Calculated properties

With r2SCAN+U, we obtain for SnMnO$_{3}$ (space group R3c) (at 600 K) a cubic forces at classical thermal displacements percent of harmonic of 21, a four phonon percent of heat carrying phonons scattering of 12 and a tunnelling percent of conductivity of 11.

Calculations on sulvanite-type VCu$_{3}$Te$_{4}$ with r2SCAN+rVV10 and r2SCAN yield an elastic constant (C11) of 65.1 GPa, an elastic constant (C12) of 23.0 GPa and an elastic constant (C44) of 22.9 GPa.